* methylated amorphous SiO2 with 2.8 Si-CH3/nm² and 1.4 OH/nm² (model of SiOCH), SiH4 adsorbed, 1.45 nm² supercell: transition-state theory on r2SCAN+rVV10 (remark: not checked against measurements; one patch of a glass that a learned potential made; the slab may have a lower form) activation energy of non-dissociative desorption at 250 °C (Arrhenius) 0.17 eV, log10 of the desorption prefactor of the molecularly adsorbed species in s⁻¹ at 250 °C 13.8, log10(k_des/s⁻¹) for molecular desorption at 150 °C 11.8, log10(k_des/s⁻¹) for molecular desorption at 250 °C 12.2, log10(k_des/s⁻¹) for molecular desorption at 350 °C 12.5, log10(k_des/s⁻¹) for molecular desorption at 450 °C 12.6